Calculated properties

Cu3TaSe2Te2 [Cmm2] / DFT-HSE06 (remark: doubtful: it includes the strain energy of another functional's geometry) / E_form -0.53 eV/atom